Computed values

Formula, Symmetry, Theory, Result
Ag₂Mg₃Sr, C2/m, r²SCAN, Sr 4d partial density of states at the Fermi level per eV per Sr atom 0.70; Ag 4d partial density of states at the Fermi level per eV per Ag atom 0.027
SrCaHgPb, F-43m, r²SCAN shifted to the HSE06 gap, "direct absorption coefficient at 589 nm 72 per μm; ideal solar cell efficiency η (thickness L = 0.5 μm, direct absorption) 6.2 %"
CrScPoO₆, P3̄1c, r²SCAN, energy above the convex hull 150 meV atom⁻¹; cohesive energy Ec 5.01 eV/atom; mass density 6.31 g/cm³; heat of formation with spin-orbit effects included -1.962 eV/atom
BaCo₂(PO₄)₂·H₂O, C2, r²SCAN+U, n-type DOS effective mass 30 m₀; NC (300 K) 4.2e+21 per cm³; spacing of the two lowest conduction bands in the spin channel of the CBM 0.04 eV; valence-band hole effective mass 26 m₀; hole DOS mass mdh 19 m₀; VB effective density of states at 300 K 2.1e+21 per cm³
LaAg2Sn2, P21/m, r²SCAN, intraband plasma frequency 3.39 eV; square root of the mean-square Fermi velocity 5.00 ×10⁵ m/s; ρ0λ product 23.0 ×10⁻¹⁶ Ω m²; minimum plasma energy ħω_p 2.93 eV; Drude plasma energy (maximum over directions) 3.69 eV; resistivity–mean free path product along the best axis 20.2 ×10⁻¹⁶ Ω m²
Tl₇SbSe₆, R3, r²SCAN+rVV10, EFG Vzz (Sb) -16.6 ×10²¹ V/m²; Sb-site field-gradient asymmetry parameter 0.00; modulus of the antimony nuclear quadrupole coupling e²Qq/h 217 MHz; highest ν_NQR(Sb) 65.2 MHz
ordered Mg₀.₈Cd₀.₂Te, P3m1, r²SCAN+rVV10, n-type DOS effective mass 0.26 m₀; NC (300 K) 3.4e+18 per cm³; gap to the next-higher conduction band 0.41 eV; valence-band hole effective mass 1.0 m₀; hole DOS mass mdh 1.3 m₀; VB effective density of states at 300 K 3.9e+19 per cm³
Ga₄Ir₄Ni₅, I4/m, r²SCAN, ⟨q_Bader⟩(Ni) -0.04 e; ⟨q_Bader⟩(Ir) -0.58 e; ⟨q_Bader⟩(Ga) 0.63 e
CuSr₂LiP₂, P6̄m2, r²SCAN, modulus of the strontium nuclear quadrupole coupling e²Qq/h 17.9 MHz; highest ν_NQR(Sr) 2.98 MHz; EFG Vzz (Cu) 10.5 ×10²¹ V/m²; Cu-site field-gradient asymmetry parameter 0.00; modulus of the copper nuclear quadrupole coupling e²Qq/h 55.9 MHz; highest ν_NQR(Cu) 28.0 MHz
Zr2NiAl3, R-3m, r²SCAN, volume-normalized absorption cross section of a small nanosphere in water (400–700 nm) 15 μm²/μm³; volume-normalized absorption cross section of a small nanosphere in water (700–1350 nm) 4.9 μm²/μm³
C₁₂H₂₂Br₂MgN₁₀O₆, P1̄, r²SCAN+rVV10, ΔEf -0.4 eV/atom
AgMnIn4S8, R3m, r²SCAN, "4d-projected electron count per Ag site in the occupied bands 9.7; silver 4d band centre (filled states only, Fermi level at zero) -3.53 eV; 3d-projected electron count per Mn site in the occupied bands 5.2; manganese 3d band centre (filled states only, Fermi level at zero) -3.47 eV; 5s-projected electron count per In site in the occupied bands 0.9; indium 5s band centre (filled states only, Fermi level at zero) -6.81 eV"
Ru₄Y₅Ca, P4/mmm, r²SCAN, imaginary part of the interband dielectric function at 3 eV 8.9; imaginary part of the interband dielectric function at 5 eV 7.3
SnScCo₂O₆, R3, r²SCAN+U, electron band mass 2.80 m₀
RaNaSb, P6̄2m, r²SCAN+rVV10, V/N 37 A^3/atom
ZnPt₂Mn, I4/mmm, r²SCAN, DOS(EF) (with SOC) 0.20 per eV per atom; cohesive energy per atom with spin-orbit coupling (SOC) 4.42 eV/atom